DFT results

Formula; Symmetry; Method; Result
C8H10N2O7S; P-1; r2SCAN+rVV10; a-axis hole mass m_h,a 2.6 mₑ
Hf3Ir2Au3; P-62m; r2SCAN; bulk modulus 176 GPa